DFT results

monoclinic BiCl [C2/m] by PBE+D3 => net magnetization 0.00 Bohr magnetons per atom
orthorhombic Ba2HgP2 [Ibam] by r2SCAN => net magnetization 0.00 Bohr magnetons per atom
LiPdPt2B [P-62m] by r2SCAN+rVV10 => net magnetization 0.00 Bohr magnetons per atom
β-Bi2O3 by r2SCAN => net magnetization 0.00 Bohr magnetons per atom
cubic DyRh2Bi [Fm-3m] by r2SCAN (remark: 4f moments left out) => net magnetization 0.00 Bohr magnetons per atom
tetragonal BeH2 [I-42d] by r2SCAN => net magnetization 0.00 Bohr magnetons per atom
perovskite CaPdH3 [Pm-3m] by PBE => net magnetization 0.00 Bohr magnetons per atom
Nb4CoP [P4/mcc] by r2SCAN => net magnetization 0.00 Bohr magnetons per atom